Relaxed structures from a DFT study of the step MoO2Cl2 → MoO2Cl* + Cl* on bare Ir(111)

They can include metastable forms, forms that only their symmetry keeps from distorting, and reference structures, such as a clean host or a free molecule. Many lattices were held, and may come from another functional. Learned potentials proposed many of the starting structures, and made any amorphous part.

A slab (2 Cl, 64 Ir, 1 Mo and 2 O atoms), relaxed in r2SCAN+rVV10 with the first 32 atoms held:
69
Lattice="10.8437 0 0 -5.4218 9.3909 0 0 0 20" pbc="T T F"
Ir 0 1.565 4.75
Ir 2.711 1.565 4.75
Ir 5.422 1.565 4.75
Ir 8.133 1.565 4.75
Ir -1.356 3.913 4.75
Ir 1.356 3.913 4.75
Ir 4.066 3.913 4.75
Ir 6.777 3.913 4.75
Ir -2.711 6.261 4.75
Ir 0 6.261 4.75
Ir 2.711 6.261 4.75
Ir 5.422 6.261 4.75
Ir -4.066 8.608 4.75
Ir -1.356 8.608 4.75
Ir 1.356 8.608 4.75
Ir 4.066 8.608 4.75
Ir 1.356 0.783 6.964
Ir 4.066 0.783 6.964
Ir 6.777 0.783 6.964
Ir 9.488 0.783 6.964
Ir 0 3.13 6.964
Ir 2.711 3.13 6.964
Ir 5.422 3.13 6.964
Ir 8.133 3.13 6.964
Ir -1.356 5.478 6.964
Ir 1.356 5.478 6.964
Ir 4.066 5.478 6.964
Ir 6.777 5.478 6.964
Ir -2.711 7.826 6.964
Ir 0 7.826 6.964
Ir 2.711 7.826 6.964
Ir 5.422 7.826 6.964
Ir 0.01 -0.001 9.143
Ir 2.723 0.004 9.148
Ir 0.012 4.688 9.147
Ir 8.133 4.688 9.14
Ir -4.061 7.045 9.149
Ir 1.359 7.04 9.149
Ir 2.716 9.388 9.147
Ir 5.428 0.01 9.168
Ir -1.347 2.345 9.152
Ir 4.067 2.342 9.18
Ir 6.763 2.336 9.18
Ir 1.371 2.368 9.183
Ir 2.724 4.688 9.172
Ir 5.411 4.677 9.182
Ir -1.328 7.035 9.175
Ir 4.054 7.028 9.178
Ir -0.001 1.548 11.336
Ir 8.166 1.561 11.336
Ir -1.385 3.9 11.331
Ir 6.814 3.927 11.33
Ir -2.721 6.258 11.336
Ir 5.453 6.278 11.334
Ir -4.067 8.61 11.335
Ir -1.369 8.582 11.33
Ir 1.384 8.618 11.325
Ir 4.085 8.617 11.335
Ir 2.667 1.518 11.425
Ir 5.499 1.53 11.422
Ir 1.319 3.88 11.353
Ir 4.101 3.966 11.414
Ir -0.045 6.284 11.361
Ir 2.753 6.308 11.358
Cl 1.322 5.501 13.253
O 5.401 1.458 13.547
Mo 3.79 2.183 13.517
O 4.017 3.94 13.525
Cl 2.474 1.49 15.213

A slab (2 Cl, 64 Ir, 1 Mo and 2 O atoms), relaxed in rev-vdW-DF2 with the first 32 atoms held:
69
Lattice="10.8437 0 0 -5.4218 9.3909 0 0 0 20" pbc="T T F"
Ir 0 1.565 4.75
Ir 2.711 1.565 4.75
Ir 5.422 1.565 4.75
Ir 8.133 1.565 4.75
Ir -1.356 3.913 4.75
Ir 1.356 3.913 4.75
Ir 4.066 3.913 4.75
Ir 6.777 3.913 4.75
Ir -2.711 6.261 4.75
Ir 0 6.261 4.75
Ir 2.711 6.261 4.75
Ir 5.422 6.261 4.75
Ir -4.066 8.608 4.75
Ir -1.356 8.608 4.75
Ir 1.356 8.608 4.75
Ir 4.066 8.608 4.75
Ir 1.356 0.783 6.964
Ir 4.066 0.783 6.964
Ir 6.777 0.783 6.964
Ir 9.488 0.783 6.964
Ir 0 3.13 6.964
Ir 2.711 3.13 6.964
Ir 5.422 3.13 6.964
Ir 8.133 3.13 6.964
Ir -1.356 5.478 6.964
Ir 1.356 5.478 6.964
Ir 4.066 5.478 6.964
Ir 6.777 5.478 6.964
Ir -2.711 7.826 6.964
Ir 0 7.826 6.964
Ir 2.711 7.826 6.964
Ir 5.422 7.826 6.964
Ir 0.008 -0.001 9.158
Ir 2.722 0.004 9.164
Ir 5.427 0.01 9.183
Ir -1.349 2.345 9.167
Ir 4.066 2.343 9.196
Ir 6.763 2.337 9.196
Ir 1.37 2.365 9.197
Ir 0.011 4.689 9.164
Ir 2.723 4.689 9.188
Ir 5.411 4.679 9.198
Ir 8.133 4.69 9.155
Ir -4.062 7.044 9.163
Ir -1.331 7.035 9.19
Ir 1.359 7.041 9.166
Ir 4.056 7.031 9.191
Ir 2.717 9.389 9.162
Ir -0.002 1.549 11.365
Ir 2.668 1.521 11.445
Ir 8.165 1.562 11.365
Ir -1.383 3.901 11.359
Ir 1.322 3.88 11.379
Ir 6.812 3.927 11.359
Ir 4.099 3.965 11.446
Ir -2.722 6.259 11.366
Ir -0.043 6.284 11.387
Ir 2.751 6.308 11.382
Ir 5.451 6.28 11.363
Ir -4.068 8.611 11.363
Ir -1.368 8.586 11.359
Ir 1.382 8.618 11.352
Ir 4.085 8.618 11.365
Ir 5.496 1.532 11.454
Cl 1.322 5.504 13.3
O 5.427 1.461 13.594
Mo 3.805 2.186 13.559
O 4.021 3.955 13.573
Cl 2.467 1.468 15.233

A slab (2 Cl, 64 Ir, 1 Mo and 2 O atoms), relaxed in PBEsol with the first 32 atoms held:
69
Lattice="10.8437 0 0 -5.4218 9.3909 0 0 0 20" pbc="T T F"
Ir 0 1.565 4.75
Ir 2.711 1.565 4.75
Ir 5.422 1.565 4.75
Ir 8.133 1.565 4.75
Ir -1.356 3.913 4.75
Ir 1.356 3.913 4.75
Ir 4.066 3.913 4.75
Ir 6.777 3.913 4.75
Ir -2.711 6.261 4.75
Ir 0 6.261 4.75
Ir 2.711 6.261 4.75
Ir 5.422 6.261 4.75
Ir -4.066 8.608 4.75
Ir -1.356 8.608 4.75
Ir 1.356 8.608 4.75
Ir 4.066 8.608 4.75
Ir 1.356 0.783 6.964
Ir 4.066 0.783 6.964
Ir 6.777 0.783 6.964
Ir 9.488 0.783 6.964
Ir 0 3.13 6.964
Ir 2.711 3.13 6.964
Ir 5.422 3.13 6.964
Ir 8.133 3.13 6.964
Ir -1.356 5.478 6.964
Ir 1.356 5.478 6.964
Ir 4.066 5.478 6.964
Ir 6.777 5.478 6.964
Ir -2.711 7.826 6.964
Ir 0 7.826 6.964
Ir 2.711 7.826 6.964
Ir 5.422 7.826 6.964
Ir 0.008 0 9.129
Ir 2.723 0.004 9.135
Ir -1.349 2.346 9.138
Ir 0.012 4.69 9.135
Ir 8.132 4.69 9.127
Ir -4.062 7.045 9.134
Ir 1.358 7.04 9.138
Ir 2.716 9.389 9.133
Ir 5.427 0.013 9.158
Ir 4.066 2.343 9.167
Ir 6.761 2.336 9.166
Ir 1.369 2.368 9.166
Ir 2.724 4.689 9.162
Ir 5.408 4.677 9.168
Ir -1.33 7.036 9.158
Ir 4.054 7.03 9.16
Ir -0.003 1.548 11.309
Ir 8.167 1.561 11.309
Ir -1.387 3.9 11.305
Ir 1.318 3.878 11.332
Ir 6.815 3.929 11.303
Ir -2.722 6.259 11.309
Ir -0.046 6.285 11.335
Ir 2.753 6.311 11.333
Ir 5.452 6.281 11.306
Ir -4.068 8.61 11.307
Ir -1.37 8.583 11.306
Ir 1.385 8.619 11.3
Ir 4.085 8.618 11.308
Ir 2.662 1.517 11.384
Ir 5.5 1.528 11.402
Ir 4.101 3.969 11.395
Cl 1.334 5.499 13.181
O 5.439 1.485 13.504
Mo 3.815 2.191 13.474
O 4.026 3.954 13.487
Cl 2.537 1.49 15.183
